Calculated properties

compound	case	method	remark	harmonic free energy of adsorption at 10 Pa (200 °C) [eV]	harmonic free energy of adsorption at 10 Pa (300 °C) [eV]	harmonic free energy of adsorption at 10 Pa (400 °C) [eV]
atomic Cl adsorbed on Si-terminated MnP-type RhSi(011) (axes b < a < c)	-	r2SCAN+rVV10//rev-vdW-DF2	the same calculation in rev-vdW-DF2 missed its lab check on binding energies	-2.75	-2.55	-2.35
Al(C₂H₅)F₂ adsorbed on the Al/Rh termination of RhAl(110)	-	r2SCAN+rVV10//rev-vdW-DF2	the same calculation in rev-vdW-DF2 missed its lab check on binding energies	-0.81	-0.52	-0.25
Si-terminated MoSi₂(101̄1) slab (hexagonal bulk structure) with MoO₂Cl adsorbed	-	r2SCAN+rVV10//rev-vdW-DF2	the same calculation in rev-vdW-DF2 missed its lab check on binding energies	-3.61	-3.30	-3.00
Al(Me-amd)(CH₃CH(CH₂)CH₃)2 on the mixed Al/Ni termination of NiAl(110)	Me-amd: N,N'-dimethylacetamidinate	r2SCAN+rVV10//rev-vdW-DF2	the same calculation in rev-vdW-DF2 missed its lab check on binding energies	0.03	0.38	0.72
cyclo-C(CH₂CH₃)(SiCl₃)CHCHCHCH_ads at the Ni/Si-terminated NiSi(111) surface	-	rev-vdW-DF2	this method missed its lab check on binding energies	-0.21	0.12	0.45
NbCl₃/NbSi₂(101̄2) (Si-terminated)	-	optB88-vdW//rev-vdW-DF2	the same calculation in rev-vdW-DF2 missed its lab check on binding energies; the surface itself rearranges	-2.71	-2.41	-2.11
CH₃C(O)CHCCH₂ adspecies on the Si-terminated (011) surface of PtSi (cell axes b < a < c)	-	optB88-vdW//rev-vdW-DF2	the same calculation in rev-vdW-DF2 missed its lab check on binding energies	-1.74	-1.42	-1.10
CO adsorbate on Ni(111)	-	rev-vdW-DF2	this method missed its lab check on binding energies	-0.83	-0.60	-0.36
Al(Me-amd)(CH₃)₂* on mixed Al/Sc-terminated Al₃Sc(111)	Me-amd: N,N'-dimethylacetamidinate	optB88-vdW//rev-vdW-DF2	the same calculation in rev-vdW-DF2 missed its lab check on binding energies	0.27	0.61	0.95
Si3H8 adsorbed on Co/Si-terminated CoSi(100)	-	rev-vdW-DF2	this method missed its lab check on binding energies; an adsorbate has partly split; some starts fell apart, so it may be short-lived	-2.01	-1.70	-1.40
C₂H₄ surface species on C54-TiSi₂(131) with Si and Ti in the outermost layer (axis lengths a < b < c)	-	optB88-vdW//rev-vdW-DF2	the same calculation in rev-vdW-DF2 missed its lab check on binding energies	-0.02	0.25	0.51
Al(C2H5)Cl2 adsorbed on Al-terminated RuAl(100)	-	optB88-vdW//rev-vdW-DF2	the same calculation in rev-vdW-DF2 missed its lab check on binding energies	-0.94	-0.66	-0.38
CH₃F adsorbed on the N termination of epsilon-TaN(101̄1)	-	rev-vdW-DF2	this method missed its lab check on binding energies	0.29	0.51	0.73
adsorbed HF on β-phase Mo₂N(001) with a mixed Mo–N termination	-	optB88-vdW//rev-vdW-DF2	the same calculation in rev-vdW-DF2 missed its lab check on binding energies	0.49	0.70	0.90
Al(CH₃)₂Cl adsorbate on W(110)	-	RPBE//rev-vdW-DF2	the same calculation in rev-vdW-DF2 missed its lab check on binding energies; some starts fell apart, so it may be short-lived	0.37	0.65	0.92
CH₃CCC(CH₃)O on the Ru/Si-terminated CsCl-type RuSi(110) surface	-	r2SCAN+rVV10//rev-vdW-DF2	the same calculation in rev-vdW-DF2 missed its lab check on binding energies	-1.12	-0.79	-0.46
SiCl3I adsorbed on Si-terminated TiSi(210) (axes b < c < a)	-	optB88-vdW//rev-vdW-DF2	the same calculation in rev-vdW-DF2 missed its lab check on binding energies	0.34	0.60	0.84
WO₂F adsorbed on Si-terminated t-WSi₂(112)	-	RPBE//rev-vdW-DF2	the same calculation in rev-vdW-DF2 missed its lab check on binding energies	-1.99	-1.69	-1.39
Ir(CH2CHCH2)(CO)3 adsorbed on Al/Ir-terminated IrAl(110)	-	optB88-vdW//rev-vdW-DF2	the same calculation in rev-vdW-DF2 missed its lab check on binding energies; some starts fell apart, so it may be short-lived	-1.91	-1.59	-1.26
CH₃ adsorbate on Mo(111)	-	RPBE//rev-vdW-DF2	the same calculation in rev-vdW-DF2 missed its lab check on binding energies	-0.67	-0.43	-0.19
AlH₂Cl adsorbed on θ-CuAl₂(001) with Al termination	-	RPBE//rev-vdW-DF2	the same calculation in rev-vdW-DF2 missed its lab check on binding energies	-0.02	0.24	0.49
SiH4 adsorbed on Si-terminated IrSi(011) (axes b < a < c)	-	rev-vdW-DF2	this method missed its lab check on binding energies; some starts fell apart, so it may be short-lived	0.70	0.89	1.06
CFCOH adsorbate on Ru(0001)	-	RPBE//rev-vdW-DF2	the same calculation in rev-vdW-DF2 missed its lab check on binding energies	-2.16	-1.87	-1.59
SiFI₃/NiSi₂(111) (Si-terminated)	-	rev-vdW-DF2	this method missed its lab check on binding energies	0.68	0.95	1.22